{"formula": "GdY3O6", "sg": "C2, monoclinic", "xc": "r²SCAN and HSE06", "k²_max (thickness-shear mode) [%]": 0.0, "maximum e31,f of a clamped film [C m⁻²]": 0.01, "maximum harvesting FOM (e31,f)²/(ε_0ε_r) [GPa]": 0}